Calculated properties

According to hybrid DFT (HSE06), SrAg2Zn2 (space group I4/mmm, no. 139) (remark: doubtful: it relaxed to a cell whose proportions differ from the given one's by over 8%) has a bulk modulus K of 50 GPa.
At the DFT (LDA) level, Pt7Ni (space group Fm-3m, no. 225) ((001) in-plane biaxial strain of +1%) shows a DOS within ~0.2 eV of EF of 1.783 states/eV per atom, a spin polarization P close to the Fermi level of -23.45 % and a largest on-site spin moment of 0.826 μ_B.
At the AM05 level, cubic CaGeO3 perovskite (space group Pm-3m) shows an extraordinary minus ordinary refractive index of 0.000.
At the DFT-PBEsol level, Rb2CaMgAs2 (space group P-4m2, no. 115) shows an elastic stiffness c33 of 37.55 GPa, an elastic stiffness c44 of 9.93 GPa, a ν (Hill average) of 0.254, an aggregate compressional wave velocity VP of 3.587 km s⁻¹, a vt (polycrystal) of 2.060 km s⁻¹ and a Debye temperature from elastic constants of 217.2 K.
According to r²SCAN+D3(BJ)-ATM, Zr2Ta2Rh (space group I4/mmm, no. 139) has an atomic volume of 19 Å^3/atom.
At the PET-OMAD-S (machine-learned potential) level, In6P5As (space group Pmm2, no. 25) shows a lowest zone-center optical phonon frequency (negative if imaginary) of 45.12 1/cm, a lattice thermal conductivity at 300 K, averaged over x, y and z of 30.53 W/m-K and an average lattice thermal conductivity of the isotopically pure crystal at 300 K of 30.66 W/m-K.
At the PET-OMat-S (machine-learned potential) level, Nb4ZnGeC2 (space group P-6m2, no. 187) shows an elastic stiffness c44 of 101.4 GPa, a ν (Hill average) of 0.266, an aggregate compressional wave velocity VP of 6.133 km s⁻¹, a vt (polycrystal) of 3.465 km s⁻¹ and a Debye temperature from elastic constants of 468.2 K.
According to DFT (r2SCAN), Mn3W3Si2 (space group R32) has a theoretical band gap Eg of 0.0 eV.